Computed values

[a mean-field microkinetic model on optB88-vdW//rev-vdW-DF2 (worse than guessing on published processes)] thermal ALD of Ru on Ru(0001) using Ru(Me-amd)2(CO)2 and HCHO, doses: 10 Pa for 2 s then 100 Pa for 10 s, with 5 s purges, Me-amd: N,N'-dimethylacetamidinate (remark: this model missed its lab check; the model has no sink for the precursor's carbon, so any that stays limits growth; no growth of Ru, with solid C favoured; that may be false, as this functional puts deposition too far uphill): net Ru deposition per ALD cycle at 100 °C = 0.00 atoms/nm², net Ru deposition per ALD cycle at 200 °C = 0.050 atoms/nm²